r2SCAN+D4 gives NbThSe2Br6 [No. 12] a ρ of 5.43 g cm⁻³ and an E_compound − E_competing phases of 18 meV per atom.
r2SCAN+rVV10 gives Rb2Se3 [No. 36] a modulus of rigidity of 10 GPa and an elastic modulus of 25 GPa.